Within rSCAN, ZnMgTe₂O₈ (space group #3) (remark: doubtful) is found to have a harmonic average of the effective mass of holes over crystal directions of 4.150 mₑ.
Within HSE06 hybrid DFT, HgNaN₃O₆ (space group #146) (remark: doubtful) is found to have a harmonic average of the effective mass of holes over crystal directions of 2.042 mₑ.
Within r2SCAN meta-GGA, In₄TlI₅ (space group #166) (remark: doubtful) is found to have a harmonic average of the effective mass of holes over crystal directions of 0.296 mₑ.
RbCs₃F₄ (space group #229) was studied in DFT-LDA (remark: doubtful), where its harmonic average of the effective mass of holes over crystal directions equals 1.780 mₑ.
Within DFT-LDA, TiSi₃C₄ (space group #38) (remark: doubtful) is found to have a harmonic average of the effective mass of holes over crystal directions of 1.994 mₑ.
Pb4GaTaO8 (space group Cmmm) (on the lattice of Ba4GaTaO8) was studied in MS0, where its harmonic average of the effective mass of holes over crystal directions equals 0.547 mₑ.
C₆H₂Br₂N₂O (space group #19) (P = 2 GPa) was studied in rVV10 (remark: doubtful), where its harmonic average of the effective mass of holes over crystal directions equals 6.370 mₑ.
Within DFT (PBEsol), LiNO₃ (space group #167) (+1.5% uniaxial deformation along [11̄00]) (remark: doubtful) is found to have a harmonic average of the effective mass of holes over crystal directions of 3.485 mₑ.